Simulation summary

Within DFT (r2SCAN), As on the Sb site (As(Sb)) (next to 3 Hf and 2 Mo) in HfMoSb4 (Cm) (substitution level 1/32) is found to have a calculated energy separation between the highest filled and lowest empty states of 0.027 eV.
Within hybrid DFT (HSE06), P substituting for Si (site 2 of 4) in Sn2Si2Ge3 (Cm) (1 in 12) is found to have a calculated energy separation between the highest filled and lowest empty states of 0.000 eV.
Within DFT-PBEsol, a neutral In vacancy (V(In)) (site 4 of 4) in ordered In0.5Ga0.5As0.875Sb0.125 (Pm) (32-atom host supercell) is found to have a calculated energy separation between the highest filled and lowest empty states of 0.000 eV.
A neutral As vacancy (V(As)) in AsBiO5Sr (P-1) (32-atom host supercell) was studied in DFT-PBEsol, where its calculated energy separation between the highest filled and lowest empty states equals 0.764 eV.
Ga substituting for Ge in Ag2GeSiTe4 (Fmm2) (1 in 4) was studied in PBEsol+D3, where its calculated energy separation between the highest filled and lowest empty states equals 0.000 eV.
Au substituting for Sn in Cu2ZnSnS4 (I-4) (1 in 4) was studied in TM, where its calculated energy separation between the highest filled and lowest empty states equals 0.000 eV.
Ba2CdBi2 (Cmc21) was studied in PBEsol+D3, where its calculated energy separation between the highest filled and lowest empty states equals 0.000 eV.
Within hybrid DFT (HSE06), Hg on the Al site (Hg(Al)) in AgAlSe4Sn (Imma) (substitution level 1/4) is found to have a calculated energy separation between the highest filled and lowest empty states of 0.000 eV.
CdHgTe2 (P3m1) was studied in DFT (r2SCAN), where its calculated energy separation between the highest filled and lowest empty states equals 0.175 eV.
Within SCAN, In on the Si site (In(Si)) (site 4 of 9) in ordered Ge2.5Si4.5C (Pm) (substitution level 1/18) is found to have a calculated energy separation between the highest filled and lowest empty states of 0.000 eV.
Neutral O in an interstitial position (O(i)) in Bi8La4Zn3 (Fmm2) (30-atom host supercell) was studied in DFT (r2SCAN), where its calculated energy separation between the highest filled and lowest empty states equals 0.000 eV.
Within rVV10, a neutral Al vacancy (V(Al)) (site 3 of 4) in ordered Ga0.5Al0.5Te0.5Se0.5 (P3m1) (48-atom host supercell) is found to have a calculated energy separation between the highest filled and lowest empty states of 0.000 eV.
Ge substituting for As in CuGa3As2Se2 (P-4m2) (1 in 8) was studied in SCAN+rVV10, where its calculated energy separation between the highest filled and lowest empty states equals 0.000 eV.
P substituting for Se (site 3 of 4) in a sheet of VPtSe4 (12.5% P) was studied in PBEsol+SOC, where its calculated energy separation between the highest filled and lowest empty states equals 0.064 eV.
Within evGW@r2SCAN, P on the O site (P(O)) (3-fold site) in AsCaFMgO4 (C2/c) (dopant: P, 12.5%) is found to have a calculated energy separation between the highest filled and lowest empty states of 3.176 eV.
Within HLE16, Pb on the Al site (Pb(Al)) (site 1 of 5) in Al5AsInSb5 (P3m1) (substitution level 1/20) (remark: doubtful: the moment doesn't fit the electron count, so bands are partly filled on this k-mesh) is found to have a calculated energy separation between the highest filled and lowest empty states of 0.000 eV.
Within WC, Ti on the Al site (Ti(Al)) (site 1 of 5) in ordered Ga0.375Al0.625As0.5Sb0.5 (P1) (substitution level 1/10) (remark: doubtful: the moment doesn't fit the electron count, so bands are partly filled on this k-mesh) is found to have a calculated energy separation between the highest filled and lowest empty states of 0.000 eV.
Within DFT (r2SCAN), Bi on the Te site (Bi(Te)) (next to 2 Hf and 1 Zr) in a sheet of ordered Hf0.5Zr0.5STe (dopant: Bi, 12.5%) is found to have a calculated energy separation between the highest filled and lowest empty states of 0.000 eV.
Within hybrid DFT (HSE06), ordered In0.875Ga0.125As0.5Sb0.5 (Pm) is found to have a calculated energy separation between the highest filled and lowest empty states of 0.019 eV.
Neutral Te on the Tl site (Te(Tl)) in AsTe2Tl (R3m) (28-atom host supercell) was studied in DFT-PBEsol, where its calculated energy separation between the highest filled and lowest empty states equals 0.000 eV.
A neutral Hg vacancy (V(Hg)) in HgO3Pb (R-3) (40-atom host supercell) was studied in hybrid DFT (HSE06) (remark: doubtful: the moment doesn't fit the electron count, so bands are partly filled on this k-mesh), where its calculated energy separation between the highest filled and lowest empty states equals 0.000 eV, its total spin moment ms of the cell equals 2.249 Bohr magnetons and its maximum local spin moment equals 0.237 Bohr magnetons.
Si on the P site (Si(P)) (site 2 of 2) in Al3AsNP (P1) (substitution level 1/8) was studied in r2SCAN+SOC, where its calculated energy separation between the highest filled and lowest empty states equals 0.000 eV.
Sb on the Te site (Sb(Te)) in Hg3Se2Te (Cc) (substitution level 1/6) was studied in hybrid DFT (HSE06), where its calculated energy separation between the highest filled and lowest empty states equals 0.000 eV.
Within DFT-PBEsol, B substituting for Cu in chalcopyrite CuGaSe2 (I-42d) (1 in 8) is found to have a calculated energy separation between the highest filled and lowest empty states of 0.000 eV.
AlAs7Ga3In3 (Cm) was studied in DFT-PBEsol, where its calculated energy separation between the highest filled and lowest empty states equals 0.112 eV.
Within hybrid DFT (HSE06), a neutral Al vacancy (V(Al)) (site 2 of 6) in Al6InN8Y (Pm) (32-atom host supercell) is found to have a calculated energy separation between the highest filled and lowest empty states of 1.540 eV, a total spin moment ms of the cell of 1 Bohr magnetons and a maximum local spin moment of 0.536 Bohr magnetons.
A neutral P vacancy (V(P)) (site 4 of 6) in Ga7P6Sb (R3m) (42-atom host supercell) was studied in DFT (LDA), where its calculated energy separation between the highest filled and lowest empty states equals 0.000 eV.
I substituting for S (site 2 of 3) in ZrS3 (P21/m) (1 in 24) was studied in mBJ, where its calculated energy separation between the highest filled and lowest empty states equals 0.000 eV.
Within DFT (LDA), I substituting for S (site 1 of 3) in TiS3 (P21/m) (8.33% I) is found to have a calculated energy separation between the highest filled and lowest empty states of 0.000 eV.
A substitutional Se dopant (Se(Si)) (site 1 of 3) in open-framework Si (Si24) (Cmcm) (substitution level 1/36) was studied in DFT (LDA), where its calculated energy separation between the highest filled and lowest empty states equals 0.000 eV.
Rh substituting for Cu in delafossite YCuO2 (R-3m) (25% Rh) was studied in GAM, where its calculated energy separation between the highest filled and lowest empty states equals 0.000 eV.
Within DD-RSH-CAM, Bi on the Ni site (Bi(Ni)) in H2NiC2N4 (Pnnm) (substitution level 1/4) is found to have a calculated energy separation between the highest filled and lowest empty states of 2.491 eV, a total spin moment ms of the cell of 5 Bohr magnetons and a maximum local spin moment of 1.832 Bohr magnetons.